{"compound": "Nb4OTe9I4", "space_group": "#15", "method": "r2SCAN+rVV10", "electrons per atom (filled shells, Te 5p)": 3.9, "band centre from the valence band top (filled shells, Te 5p) [eV]": -3.12, "electrons per atom (filled shells, I 5p)": 5.3, "band centre from the valence band top (filled shells, I 5p) [eV]": -2.60}
{"compound": "CaMgRh2Ge2", "space_group": "#99", "method": "r²SCAN", "resistivity times mean free path along worst axis [×10⁻¹⁶ Ω m²]": 20.5}